orthorhombic MgCu2F6 [Pnnm] / r2SCAN+U / maximum spin moment within an atomic sphere 0.81 μB / relative energy of the lowest-lying non-altermagnetic spin structure (lowest altermagnet taken as zero) -5.0 meV per magnetic atom
LiLaNpO5 [C2/c] / r2SCAN+U / maximum spin moment within an atomic sphere 0.99 μB / average spin splitting in the highest 1 eV of occupied states 0.025 eV / avg. spin splitting (CBM to CBM + 1 eV) 0.016 eV / relative energy of the lowest-lying non-altermagnetic spin structure (lowest altermagnet taken as zero) -0.1 meV per magnetic atom
orthorhombic Np2MgCaO8 [Cmmm] / r2SCAN+U / maximum spin moment within an atomic sphere 0.95 μB
orthorhombic Ti2I5Br [Amm2] / r2SCAN+U+rVV10 / maximum spin moment within an atomic sphere 0.86 μB